At the r2SCAN+rVV10 level, BaEuMgBi2 (Cmc2_1) shows a calculated energy gap including spin-orbit interaction of 0.00 eV. According to DFT-r2SCAN, Pu5Si3 (I4/mcm) has a calculated energy gap including spin-orbit interaction of 0.00 eV. According to DFT-r2SCAN, Sc2SbSe (Pnma) has a calculated energy gap including spin-orbit interaction of 0.00 eV. At the DFT-r2SCAN level, NbFeIrPt (I-4m2) shows a calculated energy gap including spin-orbit interaction of 0.00 eV. According to DFT-r2SCAN, V5RhPt4 (P4/mmm) has a calculated energy gap including spin-orbit interaction of 0.00 eV. At the DFT-HSE06 level, Sc2SeI2 (R-3m) shows a calculated energy gap including spin-orbit interaction of 0.00 eV. At the r2SCAN+rVV10 level, Ag4SnSe4 (Cmcm) shows a calculated energy gap including spin-orbit interaction of 0.05 eV. According to DFT-HSE06, La3GaI3 (I4132) has a calculated energy gap including spin-orbit interaction of 0.00 eV. According to DFT-r2SCAN, MgNiCuSn (F-43m) has a calculated energy gap including spin-orbit interaction of 0.00 eV. According to r2SCAN+rVV10, Y5BiTe5 (C2/m) has a calculated energy gap including spin-orbit interaction of 0.00 eV. According to DFT-r2SCAN, Y2Ir5InGa2 (P4/mbm) has a calculated energy gap including spin-orbit interaction of 0.00 eV. At the DFT-HSE06 level, CdBiSb (C2) shows a calculated energy gap including spin-orbit interaction of 0.00 eV. At the DFT-r2SCAN level, LaHf2Co9 (R-3m) shows a calculated energy gap including spin-orbit interaction of 0.00 eV. At the DFT-r2SCAN level, SmCoSb2 (P4/nmm) (remark: 4f levels left out) shows a calculated energy gap including spin-orbit interaction of 0.00 eV. According to DFT-r2SCAN, LaPdSn3 (Cmmm) has a calculated energy gap including spin-orbit interaction of 0.00 eV. At the DFT-r2SCAN level, MgMnPt2 (Cmmm) shows a calculated energy gap including spin-orbit interaction of 0.00 eV. At the DFT-r2SCAN level, MnFeSb (F-43m) shows a calculated energy gap including spin-orbit interaction of 0.00 eV. At the r2SCAN+rVV10 level, Ag3IrBr2Cl6 (C2/m) shows a calculated energy gap including spin-orbit interaction of 0.00 eV. According to DFT-HSE06, Cu6SnWS8 (F-43m) has a calculated energy gap including spin-orbit interaction of 1.59 eV. At the DFT-r2SCAN level, PtCu2Au (Fm-3m) shows a calculated energy gap including spin-orbit interaction of 0.00 eV. At the DFT-r2SCAN level, ScPtCuSn (F-43m) shows a calculated energy gap including spin-orbit interaction of 0.00 eV. According to DFT-r2SCAN, CuAuZn2 (P4/mmm) has a calculated energy gap including spin-orbit interaction of 0.00 eV. According to DFT-r2SCAN, Ba3Pt4Ga4 (Cmcm) has a calculated energy gap including spin-orbit interaction of 0.00 eV. According to DFT-r2SCAN, Hf2Zr3Zn (P4/mmm) has a calculated energy gap including spin-orbit interaction of 0.00 eV. At the DFT-r2SCAN level, RhIrP (F-43m) shows a calculated energy gap including spin-orbit interaction of 0.00 eV. According to DFT-HSE06, SrSn2As2 (R-3m) has a calculated energy gap including spin-orbit interaction of 0.00 eV. According to DFT-r2SCAN, Sr6In5Sn (Cmmm) has a calculated energy gap including spin-orbit interaction of 0.00 eV. According to DFT-HSE06, Rb4CaCd3Br12 (Im-3m) has a calculated energy gap including spin-orbit interaction of 2.93 eV. According to DFT-HSE06, Bi3Sb2 (Cm) has a calculated energy gap including spin-orbit interaction of 0.00 eV. According to r2SCAN+rVV10, AgSnSeS (P4mm) has a calculated energy gap including spin-orbit interaction of 0.00 eV. According to DFT-r2SCAN, Sc4AuGa3 (Pmm2) has a calculated energy gap including spin-orbit interaction of 0.00 eV. According to DFT-HSE06, Ca5Bi2As2 (Cmce) has a calculated energy gap including spin-orbit interaction of 0.00 eV.